DFT results

PBEsol run on Zr₂VAl₃ intermetallic in No. 166, (022̄1) surface finished: surface energy γ = 1.97 J/m²
r²SCAN+rVV10 run on barium strontium antimonide BaSrSb₃ in No. 52, (001) surface finished: surface energy γ = 0.58 J/m²
PBEsol run on platinum germanide Pt₅Ge₂ in No. 15, (100) surface finished: surface energy γ = 1.23 J/m²
r2SCAN run on magnesium zirconium oxide Mg₂Zr₅O₁₂ in No. 2, (112) surface finished: surface energy γ = 0.94 J/m²
r2SCAN run on TiV₄W intermetallic in No. 12, (011) surface finished: surface energy γ = 2.66 J/m²
r2SCAN run on Hf3As in C2/c, (111) surface finished: surface energy γ = 1.94 J/m²
r²SCAN+U run on MnB₂O₄(001) surface in No. 60 finished: surface energy γ = 0.52 J/m²
r2SCAN run on NdMgHg intermetallic in No. 189, (213̄0) surface finished: surface energy γ = 1.08 J/m²
r2SCAN run on Zr₂V₃Ni intermetallic in No. 194, (112̄0) surface finished: surface energy γ = 2.09 J/m²
r²SCAN+rVV10 run on niobium chromium carbide Nb₂Cr₂C₃ in No. 166, (0001) surface, no spin finished: surface energy γ = 2.48 J/m²
r²SCAN+rVV10 run on zinc-blende GaBi in F-43m, (100) surface finished: surface energy γ = 0.63 J/m²
r²SCAN+rVV10 run on Sc3Zn3N in Fd-3m, (211) surface finished: surface energy γ = 1.83 J/m²
r2SCAN run on sodium indium sulfide NaInS₂ in No. 33, (100) surface (remark: perhaps lowered by a distortion) finished: surface energy γ = 0.45 J/m²
r2SCAN run on titanium iridium germanide TiIrGe in No. 62, (210) surface finished: surface energy γ = 1.74 J/m²
r2SCAN run on calcium platinum silicide CaPtSi₃ in No. 107, (110) surface finished: surface energy γ = 1.09 J/m²
r2SCAN run on strontium calcium tin oxide Sr₉Ca₁₇SnO₂₇ in No. 160, (112̄3) surface (remark: may be polar) finished: surface energy γ = 1.34 J/m²